| Crystal | Symmetry | Case | Functional | Remark | Result |
|---|---|---|---|---|---|
| Ti2MnIr2CoAl2 | P-4m2 | Fe substituting for Mn, 1 in 4 | DFT-r2SCAN | doubtful | lattice constant a 4.236 Å; c lattice constant 5.976 Å; average nearest-neighbor distance at the 8-coordinate dopant site 2.582 Å; volume change per atom -0.297 % |
| L12 Mn3Ge | Pm-3m | Fe_Mn, substituted fraction x = 1/24 | DFT-r2SCAN | - | lattice constant a 3.772 Å; average nearest-neighbor distance at the 12-coordinate dopant site 2.649 Å; volume change per atom -0.631 % |
| Nb4InC2O | P-6m2 | - | DFT-r2SCAN | - | lattice constant a 3.185 Å; c lattice constant 12.49 Å |
| Pd7Ge | Fm-3m | Ga_Ge, substituted fraction x = 1/4 | DFT-r2SCAN | - | lattice constant a 7.807 Å; average nearest-neighbor distance at the 12-coordinate dopant site 2.758 Å; volume change per atom -0.116 % |